Simulation summary

- ZrTiFe2Ir2Ga2 in I-4: PET-OMat-S (machine-learned potential) transverse speed of sound in a polycrystal 2.584 km/s, elastic Debye temperature 355.4 K
- Ti2PtSiGe in Immm: PET-OMat-S (machine-learned potential) transverse speed of sound in a polycrystal 3.057 km/s, elastic Debye temperature 406.9 K